Calculated properties

| Crystal | Space group | Case | Theory | Result |
|---|---|---|---|---|
| V2ZrHfSe8 | C2/m | - | PBEsol+DMFT | largest long-lived d-shell local moment in the paramagnetic state 1.108 μB; largest instantaneous d-electron local moment 2.031 μB; quasiparticle mass enhancement factor m*/m_b 1.943 |
| Fe5Si | P4/mmm | As_Si, 1 of 4 replaced | PBEsol+DMFT | largest long-lived d-shell local moment in the paramagnetic state 2.093 μB; largest instantaneous d-electron local moment 2.479 μB |
| Co2PdGe2 | P4/mbm | - | PBEsol+DMFT | largest long-lived d-shell local moment in the paramagnetic state 0.173 μB; largest instantaneous d-electron local moment 1.372 μB; quasiparticle mass enhancement factor m*/m_b 1.369 |
| Rh2SrO6 | P-31m | - | PBEsol+DMFT | largest long-lived d-shell local moment in the paramagnetic state 0.460 μB; largest instantaneous d-electron local moment 1.539 μB; quasiparticle mass enhancement factor m*/m_b 1.328 |